* Ba2SrO3 [P-3m1]: PW91 hole mass (harmonic mean over directions) 1.335 m_e
* kyanite (Al2SiO5) [P-1]: PBEsol+D3 hole mass (harmonic mean over directions) 2.411 m_e
* Cs₄Cu₆Te₅ [P31m], +2.4% equibiaxial strain in (112̄0), other strain components zero: PBE (remark: doubtful) hole mass (harmonic mean over directions) 2.034 m_e
* Al₆N₅P [Cm]: rev-vdW-DF2 (remark: doubtful) hole mass (harmonic mean over directions) 0.414 m_e